Calculated properties

| compound | symmetry | case | theory | remark | result |
|---|---|---|---|---|---|
| amorphous phase of In-Ga-Zn-O with 1:3:6 cation stoichiometry | - | O atom (bonded to 1 Ga and 2 Zn; 3.88 Å from the defect) at an O vacancy (charge +2; the missing O was bonded to 1 Ga and 2 Zn; nearest metals Zn at 1.8 Å, Ga at 2.4 Å, Zn at 2.5 Å, Zn at 2.7 Å and Ga at 2.8 Å) | HSE06 on r2SCAN geometries | such values missed their lab check; a learned potential made the glass; includes a lasting rearrangement of the glass | quadrupole coupling C_Q of ¹⁷O 4.59 MHz |
| amorphous phase of In-Ga-Zn-O with 2:3:1 cation stoichiometry | - | In atom (bonded to 6 O; 2.61 Å from the defect) at interstitial H (charge +1; as a hydroxyl; nearest metals Ga at 2.3 Å, In at 2.6 Å, In at 2.7 Å, In at 2.9 Å and In at 2.9 Å) | DFT (r2SCAN) | such values missed their lab check, which had only other elements; a learned potential made the glass; the sign means little, as η is near 1 | quadrupole coupling C_Q of ¹¹⁵In 130 MHz; field-gradient asymmetry η 0.95 |
| five-coordinate site of α-AlF₃(011̄2) | - | ligand transfer F* + SiHCl(CH3)2 → H* + SiFCl(CH3)2, which hands H to a top Al atom (originally bonded to 5 F), 1.92 nm² surface cell | ωB97M-V//r2SCAN+rVV10 | r2SCAN+rVV10 missed its lab check on barriers; a lower path may exist | activation barrier (from the adsorbed state) 1.97 eV; transition-state energy (relative to the separated reactants) 0.94 eV; reverse barrier (from the adsorbed products) 0.12 eV |
| Si vacancy with added H near the interface of SiO2 on Si0.75Ge0.25(001) strained to Si | - | distance from interface 1 into the Si₀.₇₅Ge₀.₂₅: 3.5 Å | hybrid DFT (HSE06) | one site in one model; the defect moves or rebonds away from this site | net spin moment (charge state 0) 1 μB; length of the H atom's shortest bond, to Si (charge state 0) 1.507 Å; intrinsic atomic orbital (IAO) charge of the H atom (charge state 0) -0.12 e; largest Hirshfeld spin of one atom, on Si (charge state 0) 0.48 μB |
| wurtzite gallium mononitride | #186 | Ga-B pair (Gaᵢ–B_Ga), charge 0, spin 1/2, about Cs symmetry, nucleus: N with 4 Ga at 1.92 to 1.96 Å, 3.92 Å from the atom with the most spin, mean of 2 alike | hybrid DFT (HSE06) | - | net p spin on the atom (in its PAW sphere) 0.022 electrons |
| a single O adatom on Ta(100) | - | - | transition-state theory on PBEsol with r2SCAN+rVV10's prefactor | the same calculation in r2SCAN+rVV10 missed its lab check on barriers | rate per path of hopping in the easiest direction (25 °C) 3.3e+06 s⁻¹; rate per path of hopping in the easiest direction (100 °C) 5.4e+07 s⁻¹; rate per path of hopping in the easiest direction (250 °C) 1.3e+09 s⁻¹; rate per path of hopping in the easiest direction (400 °C) 7.1e+09 s⁻¹ |
| a-InZnO (In:Zn = 1:2) | - | O atom (bonded to 1 In and 4 Zn; 2.67 Å from the defect) at an O vacancy holding one H (charge +1; as H on metal; the missing O was bonded to 3 Zn; nearest metals Zn at 1.7 Å, Zn at 1.8 Å, Zn at 2.7 Å, Zn at 2.9 Å and Zn at 3.2 Å) | DFT (r2SCAN) | such values missed their lab check; a learned potential made the glass | quadrupole coupling C_Q of ¹⁷O -1.59 MHz; field-gradient asymmetry η 0.06 |
| the reaction [Al(CH3)2Cl]2(g) + 1/3 [CuI]3(g) → Cu(s) + Al(CH3)2I(g) + Al(CH3)Cl2(g) + CH3(g) | - | - | rev-vdW-DF2 | this method missed its lab check, putting depositions too far uphill | electronic reaction energy 2.29 eV; reaction free energy with each gas at 1 bar (200 °C) 0.86 eV; reaction free energy with each gas at 1 bar (300 °C) 0.59 eV; reaction free energy with each gas at 1 bar (400 °C) 0.33 eV |
| SiOₓ glass (x = 1.5, simulated as Si₄₄O₆₆) | - | reaction Si-Si + HCl → Si-Cl + H-Si of one molecule with one Si-Si bond, attack at Si bearing 3 O and 1 Si, leaving Si bearing 2 O and 2 Si at 108°, 108° and 115° to the reacting bond, one 2.38 Å bond chosen for low transition-state energy | r2SCAN+rVV10 | the glass is a bond-switching model; the highest of 2 saddles | calculated gap of the cell at Γ (at the transition state) 2.99 eV |
| clean monoclinic HfO₂(001) | - | ordered monolayer of the alcohol C10H5F17O (R-OH → RO* + H*, R = 1H,1H,2H,2H-perfluorodecyl, H* on a surface anion), molecular coverage 2.53 nm⁻², 2 per periodic cell | rev-vdW-DF2 | not checked against measurements; the surface may rebuild to a lower form | reaction energy per molecule (from the uncoated surface and the gas, negative if favourable) -2.91 eV; reaction energy per area (from the uncoated surface and the gas, negative if favourable) -7.3 eV/nm² |
| titanium(III) nitride (TiN) | #225 | ordered alloy with Cr substituting for 1 of 8 Ti atoms, neutral Ti7CrN8 cell of symmetry Fm-3m, in tension along [100], other stresses relaxed | DFT (r2SCAN) | the magnetic moment jumps along the path | volume change (at 1% tensile strain) 0.6 %; volume change (at 2.5% tensile strain) 1.6 %; volume change (at 5% tensile strain) 3.3 %; volume change (at 6.2% tensile strain) 4.1 %; volume change (at 7% tensile strain) 4.7 % |
| monoclinic HfO₂(001) slab supported on non-crystalline SiO₂ | - | O vacancy with 2 Al in place of 2 Hf beside it (charge +2; 1.2 Å into the monoclinic HfO2 from the interface; nearest its centre are O at 2.2 Å, O at 2.2 Å and O at 2.3 Å) in a stack | PBEsol on HSE06 geometries | atoms' shifts narrowly missed their lab check; one small model of the interface; atoms move off their sites | initial-state O 1s binding-energy shift caused by the defect (one atom 3.0 Å from the defect's centre) 0.57 eV; initial-state Hf 4f binding-energy shift caused by the defect (one atom 3.0 Å from the defect's centre) 0.49 eV; initial-state O 1s binding-energy shift caused by the defect (one atom 3.3 Å from the defect's centre) 0.57 eV; initial-state O 1s binding-energy shift caused by the defect (one atom 3.4 Å from the defect's centre, the 4th highest in value of 4 sorts there) -0.18 eV; initial-state O 1s binding-energy shift caused by the defect (one atom 3.4 Å from the defect's centre, the 3rd highest in value of 4 sorts there) 0.13 eV; initial-state O 1s binding-energy shift caused by the defect (one atom 3.4 Å from the defect's centre, the 2nd highest in value of 4 sorts there) 0.27 eV |